First-principles data

[DFT (r2SCAN)] CdBa2B2O6 (R-3m, no. 166): density ρ = 5.591 g/cm3, average nearest-neighbor distance = 1.724 Å, unit cell dimension a = 5.472 Å, unit-cell edge length c = 17.34 Å, Cd-site bond length averaged over the 6 nearest neighbours = 2.296 Å
[PET-MAD-S 1.6 (machine-learned potential)] BiAg4Ca2Ba2Sb3 (Cm, no. 8): mean atomic volume = 28.9 Å³/atom
[DFT (r2SCAN)] Mg2TeO5 (C2/c) (remark: doubtful): hole effective mass mh* harmonically averaged over directions = 3.091 m₀
[DFT (PBEsol)] diiron boride (I4/mcm, no. 140), at a pressure of 3 GPa: total magnetic moment per atom = 1.06 μB per atom [measured: Fe2B (Al2Cu type, I4/mcm) at ambient pressure: saturation moment per atom = 1.28 μB (bulk magnetic measurements)]
[HSEsol] zinc chloride, 2D sheet: calculated Eg (direct) = 6.206 eV
[DFT (PBEsol)] ZrPb2O2Se2 (I4/mmm, no. 139): elastic constant C13 = 35.80 GPa, elastic constant C33 = 117.7 GPa, elastic constant C44 = 27.28 GPa, ν (Hill average) = 0.275, polycrystalline longitudinal elastic wave velocity vl = 4.303 km s⁻¹, polycrystalline transverse sound velocity = 2.396 km s⁻¹
[PET-OMat-S (machine-learned potential)] niobium diarsenide (C2/m, no. 12), ε_biax = +2.4% in the (001) plane, all other strains zero: strain energy = 17.27 meV/atom, mean biaxial stress (tension positive) = 5.724 GPa
[PET-MAD-S 1.6 (machine-learned potential)] gallium(II) sulfide (Fm-3m, no. 225), lattice parameters set to GaSe values: arithmetic mean of the Voigt and Reuss shear moduli = 9.34 GPa, modulus of elasticity (Hill average) = 25.43 GPa, elastic constant C11 = 31.23 GPa, elastic constant C12 = 30.52 GPa, elastic constant C44 = 29.44 GPa, ν (Hill average) = 0.362
[GW (G0W0@r2SCAN)] RuVLiSi (F-43m, no. 216), lattice parameters set to LiTaRuSi values: calculated E_gap = 0.55 eV
[DFT (r2SCAN)] Sc5Zn4Al (P4/mmm): mean atomic volume = 18.6 Å³/atom
[DFT (r2SCAN)] NaFeAlH6 (P312), +1.5% biaxial strain in the (0001) plane: strain energy = 2.091 meV/atom, mean biaxial stress (tension positive) = 2.647 GPa
[DFT (PBEsol)] Zr4C2NO (R-3m, no. 166): mean atomic volume = 12.3 Å³/atom